Calculated properties

crystal, space group, case, method, remark, result
(010) monoclinic lanthanum nickel platinum oxide La2NiPtO6 surface, P21/c, film thickness 11.3 Å, r2SCAN, -, EA 5.12 eV
(010) monoclinic strontium calcium oxide Sr5CaO6 surface, C2/m, film thickness 16.1 Å, vdW-DF3-opt2, -, valence band maximum below the vacuum level 3.43 eV
(111) cubic hafnium ruthenium carbide Hf2Ru6C surface, Fm-3m, film thickness 13.7 Å, PET-OMat-S (machine-learned potential), -, surface energy 2.22 J m-2
(110) tetragonal intermetallic Ru4FeGa5 surface, P4/mmm, film thickness 6.3 Å, r2SCAN, doubtful, work function 4.77 eV
monoclinic zirconium tungsten titanium telluride Zr2WTiTe8, C2/m, "2D sheet, 1L", PET-OMat-S (machine-learned potential), doubtful: it includes the strain energy of another functional's geometry, E_form -0.56 eV/atom
rhombohedral intermetallic CaMg2Pt9, R-3m, "neutral platinum vacancy defect (6-fold site), relative to the pure elements, supercell of 36 atoms", r2SCAN, doubtful, defect formation enthalpy ΔHf 1.77 eV
hexagonal WSi2, P6222, "Li substituting for W, 1 in 9", HSE06, doubtful: it includes the strain energy of another functional's geometry, ΔE_sub 1.65 eV
cubic intermetallic HfV3, Fm-3m, -, MS2, doubtful: it includes the strain energy of another functional's geometry, mixing energy relative to V and Hf in the Im-3m structure 128.7 meV per atom
hexagonal intermetallic ScAgGa, P63/mmc, "tantalum-on-scandium substitution, 1/12 substitution", SevenNet-l3i5 (machine-learned potential), -, ΔE_sub 1.68 eV
(11-20) rhombohedral Hf2CSb surface, R-3m, film thickness 8.5 Å, PBEsol, -, surface energy 1.92 J m-2
rhombohedral cadmium zinc indium oxide CdZnIn4O8, R3m, "neutral indium vacancy defect (6-fold site), relative to the pure elements, supercell of 28 atoms", PBEsol, -, defect formation enthalpy ΔHf 8.37 eV
tetragonal intermetallic Ni3AgAl4, P4/mmm, -, LDA, doubtful: it includes the strain energy of another functional's geometry, E_form -0.54 eV/atom
(100) tetragonal strontium palladium silicide SrPdSi3 surface, I4mm, film thickness 4.3 Å, HSEsol, doubtful, work function 3.90 eV
Ga3Al2P5, C2, "Sn substituting for P (site 3 of 3), 1 in 15", r2SCAN, -, ΔE_sub 2.85 eV
(11-20) hexagonal intermetallic Au2CuSn3 surface, P6322, film thickness 3.7 Å, PET-MAD-S 1.6 (machine-learned potential), doubtful, surface energy 0.58 J m-2
HfZr2Rh2NiAl3, Cm, "neutral Al vacancy (site 1 of 2), 27-atom cell", r2SCAN, -, D(E) averaged from about 0.4 eV below to about 0.4 eV above EF 0.537 states/eV per atom
(11-20) rhombohedral intermetallic Pt3Cu4 surface, R3m, film thickness 4.0 Å, MEAM (force field), -, surface energy 1.72 J m-2
monoclinic Sc3AsTe3, P21/m, "antimony-on-arsenic substitution, 1/4 substitution", MACE-MPA-0 (machine-learned potential), -, ΔE_sub 0.93 eV
(110) L21 ScNi2Al surface, -, film thickness 8.5 Å, r2SCAN, -, surface energy 1.60 J m-2
orthorhombic InAl4PAs4, Imm2, "neutral phosphorus on the indium site, relative to the pure elements, supercell of 50 atoms", PBEsol, -, defect formation enthalpy ΔHf 1.93 eV
MgCuMn3O8, C2/m, "Bi substituting for Mn (site 1 of 2), 1 in 6", PBEsol, doubtful, a-axis lattice constant 10.63 Å; b 5.694 Å; lattice parameter c 6.041 Å; average distance from the impurity site to the 6 nearest atoms 2.387 Å; lattice volume change on a per-atom basis 12.39 %
orthorhombic palladium sulfide Pd3S, Cmcm, "silver-on-palladium substitution (9-fold site), 1/24 substitution", r2SCAN, -, ΔE_sub 0.25 eV
(110) cubic intermetallic MgLa2Al surface, Fm-3m, film thickness 8.1 Å, r2SCAN, -, surface energy 0.89 J m-2
monoclinic Ag2SnSe2Te, Cm, "phosphorus-on-tellurium substitution, 1/6 substitution", HSE06, -, computed largest energy gap near the Fermi level 0.763 eV; computed HOMO-LUMO gap 0.000 eV